First-principles data

pyrochlore lutetium stannate was studied in r2SCAN, averaged at 300 K, where its mean hole effective mass mh* equals 1.91 m0.
CaGa2GeO6 [P2_1/c, #14] was studied in r2SCAN, averaged at 300 K, where its mean hole effective mass mh* equals 4.22 m0.
Within r2SCAN, averaged at 300 K, scandium oxide bromide (ScOBr) [Pmmn, #59] is found to have a mean hole effective mass mh* of 1.69 m0.
Within a calculation of effective masses (r2SCAN on HSE06's structure, without spin-orbit coupling), InSiS [R-3m, #166] is found to have a mean hole effective mass mh* of 0.67 m0, a m*_DOS,e of 0.23 m0, an electron effective mass in the lightest direction of 0.24 m0, a largest principal value of the conduction-band effective mass tensor of 0.25 m0, a splitting between the lowest and next conduction bands at the conduction band minimum of 1.17 eV and a hole density-of-states effective mass of 2.25 m0.
Within a calculation of effective masses (r2SCAN on HSE06+D3's structure, without spin-orbit coupling), ScSeBr [Cmcm, #63] is found to have a mean hole effective mass mh* of 0.57 m0, a m*_DOS,e of 2.75 m0, an electron effective mass in the lightest direction of 0.96 m0, a largest principal value of the conduction-band effective mass tensor of 7.00 m0, a splitting between the lowest and next conduction bands at the conduction band minimum of 0.12 eV and a hole density-of-states effective mass of 1.19 m0.
Within r2SCAN+rVV10, averaged at 300 K, LiScPtSn [F-43m, #216] is found to have a mean hole effective mass mh* of 0.35 m0.
Within r2SCAN, averaged at 300 K, Rb2Sn2O3 [R-3m, #166] is found to have a mean hole effective mass mh* of 0.28 m0.
KCuZrSe3 [Cmcm] was studied in a calculation of effective masses (r2SCAN on HSE06's structure, without spin-orbit coupling), where its mean hole effective mass mh* equals 0.48 m0, its m*_DOS,e equals 1.64 m0, its electron effective mass in the lightest direction equals 0.26 m0, its largest principal value of the conduction-band effective mass tensor equals 7.74 m0, its splitting between the lowest and next conduction bands at the conduction band minimum equals 0.10 eV and its hole density-of-states effective mass equals 0.97 m0.
InSnSbO6 [P312, #149] was studied in a calculation of effective masses (r2SCAN on HSE06's structure, without spin-orbit coupling), where its mean hole effective mass mh* equals 4.11 m0, its m*_DOS,e equals 0.20 m0, its electron effective mass in the lightest direction equals 0.20 m0, its largest principal value of the conduction-band effective mass tensor equals 0.20 m0, its splitting between the lowest and next conduction bands at the conduction band minimum equals 5.00 eV and its hole density-of-states effective mass equals 22.40 m0.
dipotassium hexachloropalladate (K2PdCl6) [Fm-3m, #225] was studied in a calculation of effective masses (r2SCAN on HSE06's structure, without spin-orbit coupling), where its mean hole effective mass mh* equals 2.12 m0, its m*_DOS,e equals 1.62 m0, its electron effective mass in the lightest direction equals 0.82 m0, its largest principal value of the conduction-band effective mass tensor equals 0.82 m0, its splitting between the lowest and next conduction bands at the conduction band minimum equals 0.85 eV and its hole density-of-states effective mass equals 8.21 m0.
CaGeN2 [Pna2_1, #33] was studied in PBEsol, averaged at 300 K, where its mean hole effective mass mh* equals 3.46 m0.
Within r2SCAN+rVV10, averaged at 300 K, In3P2SBr [Pmn21] is found to have a mean hole effective mass mh* of 1.04 m0.
Within r2SCAN+D4, averaged at 300 K, ZrNCl [R-3m] is found to have a mean hole effective mass mh* of 1.20 m0.
Within r2SCAN+rVV10, averaged at 300 K, Hg2WO4 [C2/c] is found to have a mean hole effective mass mh* of 1.56 m0.
α-As2Te3 [C2/m] was studied in r2SCAN, averaged at 300 K, where its mean hole effective mass mh* equals 0.20 m0. As measured, it has a hole mass of 0.5 m_e.
LiMg4Sb2As [R-3m] was studied in r2SCAN, averaged at 300 K, where its mean hole effective mass mh* equals 0.93 m0.
copper monoiodide (CuI) [R-3m, #166] was studied in r2SCAN+D4, averaged at 300 K, where its mean hole effective mass mh* equals 0.80 m0. Experiment gives CuI (F-43m) a hole mass of 1.4 m_e (from emission band temperature shift, exciton-electron collision emission).
Cu2SiS3 [Imm2] was studied in a calculation of effective masses (r2SCAN on HSE06's structure, without spin-orbit coupling), where its mean hole effective mass mh* equals 1.09 m0, its m*_DOS,e equals 1.19 m0, its electron effective mass in the lightest direction equals 0.19 m0, its largest principal value of the conduction-band effective mass tensor equals 4.27 m0, its splitting between the lowest and next conduction bands at the conduction band minimum equals 2.07 eV and its hole density-of-states effective mass equals 2.15 m0.
Within r2SCAN, averaged at 300 K, BaSiH2 [Pnma] is found to have a mean hole effective mass mh* of 0.72 m0.
In2P2S6 [R3, #146] was studied in r2SCAN+rVV10, averaged at 300 K, where its mean hole effective mass mh* equals 1.70 m0.
Within r2SCAN, averaged at 300 K, PtSnS [Pca21] is found to have a mean hole effective mass mh* of 0.50 m0.
Within r2SCAN, averaged at 300 K, Na2SrCdSb2 [Pmc2_1, #26] is found to have a mean hole effective mass mh* of 0.49 m0.
Within a calculation of effective masses (r2SCAN on HSE06's structure, without spin-orbit coupling), Ca3SnS4 [Pmmm] is found to have a mean hole effective mass mh* of 0.29 m0, a m*_DOS,e of 0.837 m0, an electron effective mass in the lightest direction of 0.441 m0, a largest principal value of the conduction-band effective mass tensor of 0.479 m0, a splitting between the lowest and next conduction bands at the conduction band minimum of 1.36 eV and a hole density-of-states effective mass of 0.418 m0.
antimony selenide iodide (SbSeI) [F-43m, #216] was studied in r2SCAN+rVV10, averaged at 300 K, where its mean hole effective mass mh* equals 3.687 m0.
Within r2SCAN+rVV10, averaged at 300 K, Ga4P4Se3S13 [P1, #1] is found to have a mean hole effective mass mh* of 0.94 m0.
TlFeO2 [I-42d, #122] was studied in r2SCAN, averaged at 300 K, where its mean hole effective mass mh* equals 2.01 m0.
Within r2SCAN+D4, averaged at 300 K, Hg4As2ICl [Pmma] is found to have a mean hole effective mass mh* of 0.44 m0.
2H-tungsten(IV) telluride was studied in r2SCAN+D4, averaged at 300 K, where its mean hole effective mass mh* equals 0.66 m0.
Within r2SCAN, averaged at 300 K, SrYCuSe3 [Cmcm, #63] is found to have a mean hole effective mass mh* of 0.91 m0.
TaTe4I [P-1, #2] was studied in r2SCAN+D4, averaged at 300 K, where its mean hole effective mass mh* equals 0.71 m0.
Within r2SCAN, averaged at 300 K, ordered Sn0.5Ge0.5I2 [Pmm2, #25] is found to have a mean hole effective mass mh* of 0.54 m0.
Within a calculation of effective masses (r2SCAN on HSE06's structure, without spin-orbit coupling), ZnGaBO4 [I-4, #82] is found to have a mean hole effective mass mh* of 2.76 m0, a m*_DOS,e of 0.38 m0, an electron effective mass in the lightest direction of 0.38 m0, a largest principal value of the conduction-band effective mass tensor of 0.39 m0, a splitting between the lowest and next conduction bands at the conduction band minimum of 4.29 eV and a hole density-of-states effective mass of 4.30 m0.